compound  case  theory  remark  E_des of the etch product [eV]
fluorinated monoclinic ZrO2(-111), with 18.0 F per nm²  reaction Zr(CF3COO)2* + 2 F* → Zr vacancy + ZrF2(CF3COO)2(g) at a top Zr atom (originally bonded to 6 F; already out on the surface, 6.4 Å from its lattice site), in a rebuilt form of the surface, 1.33 nm² cell  HSE06-D3(BJ)//r2SCAN+rVV10  not checked against measurements; the surface has many rebuilt forms, and lower ones may exist; the surface is metastable, as it has a lower form  3.64
(01-12) surface of α-AlF3 at its hexacoordinate site  reaction Al(SCH3)3* → Al vacancy + Al(SCH3)3(g) at a top Al atom (originally bonded to 6 F), lateral cell area of 1.92 nm²  HSE06-D3(BJ)//r2SCAN+rVV10  not checked against measurements; a state may be metastable  4.40
amorphous ZrF4  reaction Zr(CO)* + 4 F* → Zr vacancy + ZrF4(CO)(g) at a top Zr atom (originally bonded to 6 F), lateral cell area of 1.39 nm²  ωB97M-V//r2SCAN+rVV10  not checked against measurements; one site of one small amorphous model  2.98
clean (0001) facet of α-Al2O3  reaction AlCl3(CH3CN)2* + 3 H* (on O) → Al vacancy holding 3 H + AlCl3(CH3CN)2(g) at a top Al atom (originally bonded to 3 O), lateral cell area of 1.37 nm²  ωB97M-V//r2SCAN+rVV10  not checked against measurements; a state may be metastable; crowded by its periodic images  3.11